Computed values

[r2SCAN] ordered AlP₀.₂₅As₀.₇₅ in No. 38: K_0 = 79 GPa
[PET-OMat-S (machine-learned potential)] Al2AsSb in P-4m2: K_0 = 57 GPa